{"formula": "H-covered GaN(0001)", "case": "neutral C atom on N's site, H on three top atoms in four, 1.05 nm² cell", "xc": "RPBE//r2SCAN+rVV10", "remark": "r2SCAN+rVV10 missed its lab check; the polar slab has an unscreened field", "E(layer 2) − E(layer 6) [eV]": -0.25, "E_seg, 6th → 4th layer (negative if favorable) [eV]": -0.10}